Calculated properties

We ran GGA-PBEsol on Ba$_2$ZnAsP (Ima2) and found that its Hill-averaged shear modulus G$_H$ is 21.33 GPa, its Young's modulus (Voigt–Reuss–Hill average) is 54.99 GPa, its max. Γ phonon freq. (computed cell) is 248.6 1/cm, its mixing energy relative to Ba$_2$ZnAs$_2$ and Ba$_2$ZnP$_2$ in the Ibam structure is 3.161 meV per atom, its Poisson's ratio (Voigt–Reuss–Hill average) is 0.289 and its polycrystalline P-wave velocity is 3.722 km/s.
We ran PET-MAD-S 1.6 (machine-learned potential) on NaAg3TiS4 (P-43m) and found that its volume per atom is 24 Å³/atom.
We ran SevenNet-0 (machine-learned potential) on ScCuGe (P$\bar{6}$2m) and found that its volume per atom is 16 Å³/atom.
When K2CdSnS4 (C2) is calculated with SevenNet-l3i5 (machine-learned potential), the Hill-averaged shear modulus G$_H$ is 8.90 GPa, the Young's modulus (Voigt–Reuss–Hill average) is 23.33 GPa, the Poisson's ratio (Voigt–Reuss–Hill average) is 0.311, the polycrystalline P-wave velocity is 3.271 km/s, the speed of sound (shear waves, polycrystal) is 1.713 km/s and the Debye temperature from elastic constants is 183.7 K.
We ran GGA-PBEsol on Ti$_2$IrNiCu$_2$Al$_2$ (P$\bar{4}$m2) and found that its elastic stiffness c33 is 215.2 GPa, its elastic stiffness c44 is 100.6 GPa, its Poisson's ratio (Voigt–Reuss–Hill average) is 0.352, its polycrystalline P-wave velocity is 5.576 km/s, its speed of sound (shear waves, polycrystal) is 2.661 km/s and its Debye temperature from elastic constants is 376.3 K.
When RuIr$_2$ (I4/mmm) (in the RuPt$_2$ lattice) is calculated with LDA+SOC, the mean density of states in a window of roughly ±0.2 eV centred on E$_F$ is 0.942 states/eV per atom and the mean magnitude of the group velocity on the Fermi surface is 5.502 10⁵ m/s.
When Hg$_3$ZnSTe$_3$ (R3m) is calculated with HSE06, the formation energy per atom is -0.3 eV/atom.
When Ag$_2$Cu$_3$ (R$\bar{3}$m) is calculated with r²SCAN, the ρ$_0$ × λ (∥ c) is 13.07 10⁻¹⁶ Ω m².
When Hf$_4$SiC$_2$S (P$\bar{6}$m2) is calculated with r²SCAN, the mean density of states in a window of roughly ±0.2 eV centred on E$_F$ is 0.337 states/eV per atom.
We ran LDA on AgNCO (Cmcm) (-1% equibiaxial strain in (100)) (remark: doubtful: it relaxed to a cell whose proportions differ from the given one's by over 8%; without LO-TO splitting) and found that its highest phonon wavenumber at q = 0 (without LO–TO splitting) is 2178 1/cm.
When NaLuO$_2$ (P6$_3$/mmc) is calculated with PBEsol+D3(BJ), the ⟨ε$_∞$⟩ is 3.728, the static refractive index n(0) averaged over directions is 1.931 and the double refraction (n$_e$ − n$_o$) is -0.259.
When TaRh$_2$Ga (I4/mmm) is calculated with r²SCAN, the mean density of states in a window of roughly ±0.2 eV centred on E$_F$ is 0.342 states/eV per atom, the mean magnitude of the group velocity on the Fermi surface is 3.389 10⁵ m/s, the Drude plasma energy ħω_p along the c axis is 4.437 eV, the orientation-averaged ρλ product is 29.35 10⁻¹⁶ Ω m² and the ρ$_0$ × λ (∥ c) is 14.75 10⁻¹⁶ Ω m².
When YScZnAg (P4mm) is calculated with r²SCAN, the volume per atom is 21 Å³/atom.
When Be4ZnCd3Se8 (P1) is calculated with OFR2, the CBM effective mass is 0.18 mₑ.
We ran HSE06 on TaNbMoPd (F-43m) and found that its mean density of states in a window of roughly ±0.2 eV centred on E$_F$ is 0.893 states/eV per atom and its mean magnitude of the group velocity on the Fermi surface is 4.020 10⁵ m/s.
When LiBiS$_2$ (R$\bar{3}$m) (+1.5% biaxial strain in (0001), no Poisson relaxation) is calculated with GGA-PBEsol (remark: without LO-TO splitting), the highest phonon wavenumber at q = 0 (without LO–TO splitting) is 258 1/cm.
We ran GGA-PBEsol on L12 Pd3Sn (Pm-3m) and found that its max. Γ phonon freq. (computed cell) is 215.4 1/cm.
When K$_3$P (potassium phosphide) (P6$_3$/mmc) is calculated with PET-OMAD-S (machine-learned potential), the min. optical phonon freq. at Γ (imag. as negative) is 56.92 1/cm.
We ran WC on InGa$_3$P$_4$ (Pm) and found that its volume per atom is 22 Å³/atom.
We ran optB88-vdW on Cu$_2$SnBr$_6$ (R$\bar{3}$) (under 4 GPa pressure) and found that its theoretical VBM–CBM gap is 0.0 eV.
We ran r²SCAN on CsRbY2Se4 (P-6m2) and found that its CBM effective mass is 0.53 mₑ.
When BaMg$_2$AgGa (I4mm) is calculated with GGA-PBEsol (remark: doubtful: it relaxed to a cell whose proportions differ from the given one's by over 8%), the bulk modulus K is 40 GPa.
When TiRh2NiB (P4/mmm) is calculated with r²SCAN, the magnetization M is 0.2 μB/atom.
We ran N12-SX on HfPdZn4 (P6/mmm) and found that its mean density of states in a window of roughly ±0.2 eV centred on E$_F$ is 0.203 states/eV per atom.